Computed values

r2SCAN+rVV10 run on K5AuPoO2 [P4/mmm] finished: effective mass of electrons = 0.94 m₀
r2SCAN+rVV10 run on trigonal GdNdCs2S4 [P-3m1] finished: effective mass of electrons = 0.59 m₀
DFT (r2SCAN) run on Cs4BaV6O18 [R3c] finished: effective mass of electrons = 7.10 m₀
r2SCAN+rVV10 run on rhombohedral Al2InTlBr8 [R-3] finished: effective mass of electrons = 1.10 m₀
DFT (r2SCAN) run on Na2TiSe3 [P21/m] finished: effective mass of electrons = 2.10 m₀
r2SCAN+rVV10 run on monoclinic EuN3O9 [P2_1/c] finished: effective mass of electrons = 15.00 m₀
r2SCAN+rVV10 run on orthorhombic NpScCsS5 [Cmcm] finished: effective mass of electrons = 9.50 m₀
r2SCAN+rVV10 run on monoclinic Zn(TFSI)2 [P2_1/c] finished: effective mass of electrons = 13.00 m₀
r2SCAN+rVV10 run on tetragonal CdLiRbTe2 [I-4m2] finished: effective mass of electrons = 0.20 m₀
DFT (r2SCAN) run on LiBC4N4 [P-43m] finished: effective mass of electrons = 3.40 m₀
r2SCAN+U run on triclinic Sr6MnInB6O18 [P-1] finished: effective mass of electrons = 38.00 m₀
DFT (r2SCAN) run on rhombohedral ZrNa2PoO6 [R-3] finished: effective mass of electrons = 0.55 m₀
r2SCAN+U+rVV10 run on V(C4O4)F·2H2O [P21/c] finished: effective mass of electrons = 35.00 m₀
r2SCAN+rVV10 run on monoclinic CuBa2O2I [P2_1/m] finished: effective mass of electrons = 1.20 m₀
DFT (r2SCAN) run on cubic MnZn3S4 [P-43m] finished: effective mass of electrons = 0.28 m₀
DFT (r2SCAN) run on rhombohedral NaIF6 [R-3] finished: effective mass of electrons = 4.00 m₀
r2SCAN+rVV10 run on tetragonal PbLiSb [P4/nmm] finished: effective mass of electrons = 0.17 m₀
r2SCAN+U run on triclinic PaCo2K2O6 [P1] finished: effective mass of electrons = 12.00 m₀
r2SCAN+rVV10 run on tetragonal N4H16HgBr6 [P4/mnc] finished: effective mass of electrons = 0.46 m₀
DFT (r2SCAN) run on Ba2P6O17 [P21/c] finished: effective mass of electrons = 0.59 m₀
r2SCAN+rVV10 run on orthorhombic ordered BaTe0.5S0.5 [Pmmn] finished: effective mass of electrons = 0.44 m₀
DFT (r2SCAN) run on hexagonal Re3Ba5O15F [P6_3cm] finished: effective mass of electrons = 20.00 m₀
DFT (r2SCAN) run on monoclinic Mo2GdSbO9 [C2/c] finished: effective mass of electrons = 3.10 m₀
r2SCAN+rVV10 run on LaMnInS3 [P21/m] finished: effective mass of electrons = 2.40 m₀
DFT (r2SCAN) run on PbCl2-type calcium fluoride finished: effective mass of electrons = 0.67 m₀
DFT (r2SCAN) run on monoclinic CdPbOCl2 [P2_1/c] finished: effective mass of electrons = 0.83 m₀
r2SCAN+rVV10 run on Ba6TeS5 [C2/m] finished: effective mass of electrons = 0.44 m₀
r2SCAN+U run on monoclinic Fe3O2F4 [Pm] finished: effective mass of electrons = 31.00 m₀
r2SCAN+U+rVV10 run on (NH4)2MoCl6 [C2/m] finished: effective mass of electrons = 1.60 m₀
DFT (r2SCAN) run on Cu5SnO4(BO3)2 [P21/c] finished: effective mass of electrons = 2.00 m₀
r2SCAN+rVV10 run on trigonal TcAgKBr6 [P-31c] finished: effective mass of electrons = 6.50 m₀
r2SCAN+rVV10 run on orthorhombic La2OTe2 [Ibam] finished: effective mass of electrons = 0.39 m₀